Computed values

Within r2SCAN+rVV10, BaIn4Te7 in P4/mbm is found to have a density of 6.31 g/cm³, an energy above competing phases of 121 meV/atom and a cohesive energy of 3.14 eV/atom.
Rb9In4As7 in P-1 (temperature: 300) was studied in r2SCAN+rVV10, where its lattice thermal conductivity in its best direction at 300 K by the Boltzmann equation in r2SCAN equals 0.40 W/(m K), its mean lattice thermal conductivity with one isotope of each element at 300 K by the Boltzmann equation in r2SCAN equals 0.37 W/(m K), its share of the heat-carrying phonons' scattering that is by four-phonon collisions at 300 K by the Boltzmann equation in r2SCAN equals 13.5 %, its free path beyond which half of the heat is carried at 300 K by the Boltzmann equation in r2SCAN equals 13.5 nm, its lattice thermal conductivity along a at 300 K by the Boltzmann equation in r2SCAN equals 0.39 W/(m K) and its lattice thermal conductivity along b at 300 K by the Boltzmann equation in r2SCAN equals 0.35 W/(m K).